Calculated properties

We ran DFT-PBEsol on the band of the Si-O stretch of OH bonded to Si (mixed with the bend of OH bonded to Si; the lower in wavenumber of 2 such; one mode per cell) at the reacting site after the step Hf-O-H* + SiH3(NiPr2) → Hf-O-SiH3* + HNiPr2 (earlier: HfCl4 binds at O-H and loses Cl as HCl, then H2O replaces the grafted group's Cl with OH, releasing HCl (three times)) on alpha-cristobalite SiO2 (101) surface carrying 4.9 × 10¹⁴ single silanols/cm² (1.6 nm² per periodic cell) (remark: the product may have lower forms) and found that its mean length of the bonds involved in the stretch is 1.621 Å.
We ran r2SCAN+rVV10 on the band of the antisymmetric Si-N stretch of NH2 bonded to two Si (mixed with the bend of NH bonded to two Si; 2 modes per cell) at the reacting site after the step N-MoF5* + N2H4 → N-MoF4(NHNH2)* + HF (earlier: MoF6 binds at N-H and loses F as HF; one surface proton had also moved) on β-Si3N4(0001) with 6.0 NH2 and 6.0 NH per nm² (1.5 nm² cell) (remark: the product may have lower forms) and found that its mean length of the bonds involved in the stretch is 1.829 Å and its longitudinal Cartesian force constant between the bonded atoms is 9.7 eV/Å².
When the band of the antisymmetric Si-C stretch of C bonded to four Si (mixed with the rock of SiH3 bonded to C; one mode per cell) at the reacting site after the step SiH4(g) → SiH3* + H* (at the two atoms of one dimer (bare Si and bare C)) on clean Si(001)-(2×1) surface (2.4 nm² per periodic cell) is calculated with rev-vdW-DF2 (remark: another conformer than in r2SCAN+rVV10; the product may have lower forms), the mean length of the bonds involved in the stretch is 1.951 Å.
When the band of the C-O stretch of O bonded to C and Ru (the lower in wavenumber of 2 such; one mode per cell) at the reacting site after the step W(CO)6 → W(CO)5* + CO* on bare Ru(0001) (1.0 nm² cell) is calculated with DFT-PBEsol (remark: the product may have lower forms), the mean length of the bonds involved in the stretch is 1.241 Å.